First-principles data

With our DFT code (r²SCAN), we obtain for cubic GaN, doped with 10^16 cm⁻³ Mg, grown at 750 °C with anion share 0.8 an E<sub>F</sub> (T = 300 K) of 0.239 eV and an acceptor ionization energy of 0.127 eV. Calculations on gallium-doped GeO<sub>2</sub> with a dopant concentration of 10^15 cm⁻³, annealed at 430 °C after growth at 1000 °C, an anion share of 1 and a hydrogen partial pressure of 10^−0.3 bar with VASP (PBEsol) (remark: hydrogen from H2 or its compound with the anion, whichever gives it the lower chemical potential) yield an E<sub>F</sub> (T = 300 K) of 0.275 eV, an acceptor ionization energy of 0.112 eV, a log10 of the solubility limit in cm⁻³ of 20.66 and a supersaturation (μ − μ<sub>sat</sub>) of -2.09 eV. With HSE (33% exact exchange) defect energies in mass-action equations, we obtain for lithium-doped ZnO with a dopant concentration of 10^20.7 cm⁻³, annealed at 400 °C after growth at 400 °C, an anion share of 0.98 and a hydrogen partial pressure of 10^0 bar (remark: hydrogen from H2 or its compound with the anion, whichever gives it the lower chemical potential) an E<sub>F</sub> (T = 300 K) of 0.439 eV, a log10 of the solubility limit in cm⁻³ of 17.24 and a supersaturation (μ − μ<sub>sat</sub>) of 0.264 eV.